{"formula": "Os3MgB4", "sg": "Cmcm", "xc": "DFT (r2SCAN)", "ε″ (interband, 0.5 eV)": 34, "ε″ (interband, 0.75 eV)": 19, "ε″ (interband, 1 eV)": 8.7, "ε″ (interband, 1.25 eV)": 8.5, "ε″ (interband, 1.5 eV)": 12, "ε″ (interband, 2 eV)": 12}